Computed values

| Crystal | Space group | lab value | Theory | Result |
|---|---|---|---|---|
| AlCrVS4 | Imma | - | r2SCAN meta-GGA | net magnetization 0.00 μ_B/atom |
| barium iron tantalate (Ba2FeTaO6) | Cmmm, No. 65 | - | r2SCAN+U | site magnetic moment (max.) 3.93 μB; spontaneous magnetization 0.00 T; FM stabilisation energy against the most favourable competing order -164 meV per magnetic atom |
| sodium copper sulfide (NaCu4S4) | P-3m1, No. 164 | - | DFT (PBEsol) | volume 16.3 Å3/atom |
| ordered In0.25Al0.75P | P6_3mc, No. 186 | - | HSE06 hybrid DFT | calculated minimum direct band gap 2.32 eV; density 3.06 g/cc |
| AgBi2SbO6 | R3, No. 146 | - | r2SCAN meta-GGA | ε_∞ (r2SCAN) 5.64 |
| MnFeSiO4 | P2_1, No. 4 | - | r2SCAN+U | volume 10.7 Å3/atom |
| sodium cadmium selenide (Na2CdSe2) | P-3m1, No. 164 | - | r2SCAN meta-GGA | ε_∞ (r2SCAN) 5.33 |
| RbAgO2 | Cmcm | - | DFT (PBE) | net magnetization 0.00 μ_B/atom |
| scandium iron antimonide (ScFeSb) | Pnma, No. 62 | - | r2SCAN meta-GGA | heat of formation -0.50 eV per atom |
| Na-Ca-Al compound NaCaAl4 | R3m, No. 160 | - | r2SCAN meta-GGA | volume 20.9 Å3/atom |
| LCO (LiCoO2) | Cccm, No. 66 | - | r2SCAN+U | site magnetic moment (max.) 2.04 μB; spontaneous magnetization 0.00 T; absolute spin polarisation at the Fermi level 0.0 %; FM stabilisation energy against the most favourable competing order -3 meV per magnetic atom |
| tricalcium magnesium disilicate (Ca3MgSi2O8) | C2/c, No. 15 | Ca3MgSi2O8 (merwinite, P21/c): density = 3.33 g/cm³ | r2SCAN meta-GGA | density 3.33 g/cc; formation energy with respect to competing phases 18 meV per atom; cohesive energy E_c 6.11 eV per atom |